| compound | symmetry | theory | rigidity modulus [GPa] | elastic modulus [GPa] | Poisson's ratio ν | density ρ [g cm⁻³] | bulk modulus of elasticity [GPa] | A^U |
|---|---|---|---|---|---|---|---|---|
| Sr3HfGe2O9 | P-3m1 | r²SCAN | 120 | 295 | 0.23 | 6.80 | 184 | 0.03 |
| ScHf4S8 | #166 | r²SCAN | 48.0 | 117 | 0.22 | 6.23 | 67.0 | 0.59 |